| Formula | Symmetry | Case | Functional | Remark | Result |
|---|---|---|---|---|---|
| NaIn2 | P6/mmm, hexagonal | (10-11) surface, 13.8-Å-thick slab | PBE | - | density of states within about 0.2 eV of the Fermi energy 0.453 states/eV per atom |
| FeCoPt2 | Pmmm, orthorhombic | (1 1 0) surface, 8.7-Å-thick slab | BLYP | - | density of states within about 0.2 eV of the Fermi energy 0.967 states/eV per atom; degree of spin polarisation around E_F -61.21 %; highest spin moment of any atom 3.079 μB |
| WCu5 | P6322, hexagonal | (10-10) surface, 3.9-Å-thick slab | PBE | - | density of states within about 0.2 eV of the Fermi energy 0.573 states/eV per atom |
| B1 tin carbide | - | (0 0 1) surface, 4.7-Å-thick slab | PBEsol | doubtful | density of states within about 0.2 eV of the Fermi energy 0.655 states/eV per atom |